DFT results

Ba₂AsAt (R3̄m, No. 166)
functional: r2SCAN+rVV10
average Bader charge of Ba: 1.34 e
average Bader charge of As: -1.88 e
average Bader charge of At: -0.80 e